[rev-vdW-DF2] Ge3Ta5C5Sn3 (#156): density = 8.987 g cm⁻³, mean NN distance = 2.232 angstrom, cell parameter a = 3.333 angstrom, lattice parameter c = 29.55 angstrom, mean radius of the first coordination shell around the tantalum site = 2.226 angstrom
[PBEsol] ordered Y3Ga0.5Al0.5C (#123): density = 4.851 g cm⁻³, mean NN distance = 2.607 angstrom, cell parameter a = 4.819 angstrom, lattice parameter c = 9.640 angstrom, mean bond length between the Y site and its 2 nearest neighbours = 2.410 angstrom
[PBE] bcc Ag: density = 9.944 g cm⁻³, mean NN distance = 2.860 angstrom, cell parameter a = 3.303 angstrom, mean bond length between the Ag site and its 8 nearest neighbours = 2.860 angstrom [observed: Ag (Fm-3m): density = 10490 kg/m³, or 10.49 g/cm³ (>99% pure)]
[PBEsol] Ge4SiC3 (#156), at 1.5 GPa: density = 5.610 g cm⁻³, mean NN distance = 2.034 angstrom, shortest bond length from Si to its first coordination sphere = 2.554 angstrom, distance from Si to its farthest first-shell neighbor = 2.802 angstrom, volume change = -13.02 %
[PBE] CrReCo2P2 (#31): density = 9.943 g cm⁻³, mean NN distance = 2.260 angstrom, cell parameter a = 3.637 angstrom, cell length b = 5.737 angstrom, lattice parameter c = 6.692 angstrom, mean radius of the first coordination shell around the chromium site = 2.400 angstrom
[PBEsol] NbZrTiN3 (#156): density = 7.228 g cm⁻³, mean NN distance = 2.170 angstrom, cell parameter a = 3.095 angstrom, lattice parameter c = 7.588 angstrom
[LDA] AgLiS (#63): density = 4.763 g cm⁻³, mean NN distance = 2.373 angstrom, cell parameter a = 4.521 angstrom, cell length b = 6.422 angstrom, lattice parameter c = 7.055 angstrom, mean bond length between the Li site and its 3 nearest neighbours = 2.402 angstrom
[PBEsol] CuPbF6 (#2): density = 5.419 g cm⁻³, mean NN distance = 1.974 angstrom, cell parameter a = 5.356 angstrom, cell length b = 5.366 angstrom, lattice parameter c = 5.597 angstrom, mean bond length between the Pb site and its 6 nearest neighbours = 2.115 angstrom
[PBEsol] CaTlGaN2 (Cm): density = 7.720 g cm⁻³, mean NN distance = 2.209 angstrom, cell parameter a = 5.786 angstrom, cell length b = 3.309 angstrom, lattice parameter c = 7.864 angstrom, β (conventional cell) = 102.2 °
[PBEsol] fcc Ru: density = 12.55 g cm⁻³, mean NN distance = 2.664 angstrom, cell parameter a = 3.768 angstrom, mean bond length between the Ru site and its 12 nearest neighbours = 2.664 angstrom [observed: Ru (P63/mmc): density = 12.45 g/cm³ (wrought metal)]
[PBE] Zr2HfSiO8 (#65): density = 6.133 g cm⁻³, mean NN distance = 1.939 angstrom, cell parameter a = 6.688 angstrom, cell length b = 6.689 angstrom, lattice parameter c = 6.259 angstrom, mean bond length between the Hf site and its 6 nearest neighbours = 2.109 angstrom
[PBE] spinel MgGa2O4 (#227): density = 5.010 g cm⁻³, mean NN distance = 2.000 angstrom, cell parameter a = 8.452 angstrom, mean bond length between the Mg site and its 4 nearest neighbours = 1.991 angstrom [observed: density = 5.298 g/cm³ (spinel, X-ray density), a = 8.28 Å (spinel, polycrystal)]
[PBEsol] HfTi2VSe8 (P2/m): density = 6.317 g cm⁻³, mean NN distance = 2.510 angstrom, cell parameter a = 5.585 angstrom, cell length b = 3.499 angstrom, lattice parameter c = 12.87 angstrom, β (conventional cell) = 90.31 °
[r2SCAN] HfW2VSi4 (Pm): density = 10.06 g cm⁻³, mean NN distance = 2.490 angstrom, cell parameter a = 5.994 angstrom, cell length b = 4.036 angstrom, lattice parameter c = 9.684 angstrom, β (conventional cell) = 90.14 °
[PBE] K6OBr4 (#167): density = 2.510 g cm⁻³, mean NN distance = 2.898 angstrom, cell parameter a = 12.78 angstrom, lattice parameter c = 15.99 angstrom, mean radius of the first coordination shell around the potassium site = 2.612 angstrom
[PBE] half-Heusler YPdBi, +1% uniaxial strain along [110]: density = 8.808 g cm⁻³, mean NN distance = 2.906 angstrom, shortest bond length from Bi to its first coordination sphere = 2.906 angstrom, distance from Bi to its farthest first-shell neighbor = 2.923 angstrom, mean transverse normal strain = -0.286 %
[r2SCAN] La2ScAlS6 (#123): density = 4.143 g cm⁻³, mean NN distance = 2.540 angstrom, cell parameter a = 4.799 angstrom, lattice parameter c = 9.438 angstrom, mean radius of the first coordination shell around the sulfur site = 2.370 angstrom
[PBEsol] CoAgSn8 (C222): density = 7.960 g cm⁻³, mean NN distance = 2.683 angstrom, cell parameter a = 6.421 angstrom, cell length b = 11.35 angstrom, lattice parameter c = 6.392 angstrom, mean bond length between the Ag site and its 8 nearest neighbours = 2.883 angstrom
[PBE] TaNbN2 (P-6m2): density = 11.45 g cm⁻³, mean NN distance = 2.235 angstrom, cell parameter a = 2.956 angstrom, lattice parameter c = 5.784 angstrom, mean bond length between the N site and its 6 nearest neighbours = 2.237 angstrom
[PBEsol] Ga3P2Sb (#156): density = 4.780 g cm⁻³, mean NN distance = 2.415 angstrom, cell parameter a = 3.991 angstrom, lattice parameter c = 19.79 angstrom, mean bond length between the P site and its 4 nearest neighbours = 2.404 angstrom
[PBEsol] cubic KNbO3, +1.5% biaxial strain in the (001) plane: density = 4.605 g cm⁻³, mean NN distance = 2.169 angstrom, shortest bond length from K to its first coordination sphere = 2.832 angstrom, distance from K to its farthest first-shell neighbor = 2.861 angstrom, strain perpendicular to the (001) plane = -0.531 % [observed: unstrained KNbO3 (cubic perovskite, Pm-3m): density = 4.634 g/cm³ (calculated from crystal structure)]
[PBE+D3(BJ)] Al2AsNO8 (#16): density = 2.602 g cm⁻³, mean NN distance = 1.614 angstrom, cell parameter a = 4.536 angstrom, cell length b = 5.057 angstrom, lattice parameter c = 7.538 angstrom, mean bond length between the N site and its 4 nearest neighbours = 1.406 angstrom
[PBE] Sn (#194): density = 5.367 g cm⁻³, mean NN distance = 2.874 angstrom, cell parameter a = 4.699 angstrom, lattice parameter c = 15.36 angstrom, mean bond length between the Sn site and its 4 nearest neighbours = 2.879 angstrom [observed: Sn (phase not stated): density = 7.3 g/cm³ (293 K, higher of two allotrope values)]
[PBE] cubic PbZrO3 (Pm-3m): density = 7.892 g cm⁻³, mean NN distance = 2.262 angstrom, cell parameter a = 4.177 angstrom, mean bond length between the Zr site and its 6 nearest neighbours = 2.089 angstrom [observed: density = 7.9826 g/cm³ (cubic perovskite, 520 K, X-ray density from lattice constant), a = 4.16 Å (cubic perovskite, paraelectric, 523 K)]
[PBE] Zr2CN (#123): density = 6.878 g cm⁻³, mean NN distance = 2.324 angstrom, cell parameter a = 3.291 angstrom, lattice parameter c = 4.648 angstrom, mean bond length between the Zr site and its 6 nearest neighbours = 2.326 angstrom
[PBE] ordered Ta0.25Nb0.75N (#25): density = 9.777 g cm⁻³, mean NN distance = 2.225 angstrom, cell parameter a = 2.911 angstrom, cell length b = 2.913 angstrom, lattice parameter c = 10.33 angstrom, mean bond length between the N site and its 6 nearest neighbours = 2.239 angstrom
[PBEsol] CuNiCl4 (#65): density = 3.905 g cm⁻³, mean NN distance = 2.314 angstrom, cell parameter a = 7.764 angstrom, lattice parameter c = 3.455 angstrom, mean bond length between the Ni site and its 6 nearest neighbours = 2.324 angstrom
[PBE] TiNbRu2 (#123): density = 9.345 g cm⁻³, mean NN distance = 2.681 angstrom, cell parameter a = 3.090 angstrom, lattice parameter c = 6.381 angstrom, mean bond length between the Ti site and its 8 nearest neighbours = 2.656 angstrom
[PBE] Ti3W3Al2C4 (#156): density = 8.819 g cm⁻³, mean NN distance = 2.233 angstrom, cell parameter a = 3.040 angstrom, lattice parameter c = 18.75 angstrom, mean radius of the first coordination shell around the tungsten site = 2.161 angstrom
[LDA] Ta4GeC3 (#215), +1% uniaxial strain along [001]: density = 11.06 g cm⁻³, mean NN distance = 2.130 angstrom, shortest bond length from Ge to its first coordination sphere = 2.509 angstrom, distance from Ge to its farthest first-shell neighbor = 2.509 angstrom, mean transverse normal strain = -0.367 %
[r2SCAN] ThO2 (#225), -2% biaxial strain in the (001) plane: density = 10.26 g cm⁻³, mean NN distance = 2.404 angstrom, shortest bond length from Th to its first coordination sphere = 2.404 angstrom, distance from Th to its farthest first-shell neighbor = 2.404 angstrom, strain perpendicular to the (001) plane = 1.290 % [observed: unstrained ThO2 (fluorite, Fm-3m): density = 10 g/cm³ (theoretical density)]
[LDA] Mo (#225): density = 10.39 g cm⁻³, mean NN distance = 2.789 angstrom, cell parameter a = 3.944 angstrom, shortest distance between molybdenum and a neighbouring atom = 2.789 angstrom [observed: Mo (bcc, Im-3m): density = 10.22 g/cm³ (293 K)]